compound & space group & method & remark & result \\
\hline
Ag$_2$MnAsS$_4$ & I-4 & r2SCAN meta-GGA & has imaginary modes & minimum phonon frequency (negative if imaginary) -28 cm-1 \\
zirconium titanate & I4$_1$/a & r2SCAN meta-GGA & has imaginary modes & minimum phonon frequency (negative if imaginary) -44 cm-1; maximum phonon frequency 840 cm-1; highest Γ-point LO phonon wavenumber 839 cm-1 \\
VSbF2 & C2/m & r2SCAN+U+rVV10 & has imaginary modes & minimum phonon frequency (negative if imaginary) -77 cm-1 \\
cubic perovskite BZO & - & r2SCAN meta-GGA & has imaginary modes & minimum phonon frequency (negative if imaginary) -22 cm-1; maximum phonon frequency 800 cm-1; highest Γ-point LO phonon wavenumber 691 cm-1 \\
MgNb2O6 & P42/mnm & r2SCAN meta-GGA & has imaginary modes & minimum phonon frequency (negative if imaginary) -112 cm-1; maximum phonon frequency 864 cm-1 \\
fcc Fe & Fm-3m & r2SCAN meta-GGA & has imaginary modes & minimum phonon frequency (negative if imaginary) -64 cm-1; maximum phonon frequency 326 cm-1 \\
MnSnMoO$_6$ & P4$_2$nm & r2SCAN+U & has imaginary modes & minimum phonon frequency (negative if imaginary) -89 cm-1; maximum phonon frequency 800 cm-1 \\
Sr$_2$ScO$_3$Cl & P4/nmm & r2SCAN meta-GGA & has imaginary modes & minimum phonon frequency (negative if imaginary) -61 cm-1; maximum phonon frequency 719 cm-1; highest Γ-point LO phonon wavenumber 716 cm-1 \\
EuCuTeF & P4/nmm & r2SCAN meta-GGA & has imaginary modes & minimum phonon frequency (negative if imaginary) -27 cm-1; maximum phonon frequency 339 cm-1; highest Γ-point LO phonon wavenumber 339 cm-1 \\
Ag$_2$Mg$_2$F$_7$ & Fd-3m & r2SCAN meta-GGA & has imaginary modes & minimum phonon frequency (negative if imaginary) -41 cm-1 \\
K$_5$Pb$_2$S$_5$ & C2/m & r2SCAN+rVV10 & has imaginary modes & minimum phonon frequency (negative if imaginary) -110 cm-1; maximum phonon frequency 294 cm-1 \\
Rb$_3$Nb$_2$Br$_9$ & P6$_3$/mmc & r2SCAN+rVV10 & has imaginary modes & minimum phonon frequency (negative if imaginary) -20 cm-1; maximum phonon frequency 290 cm-1 \\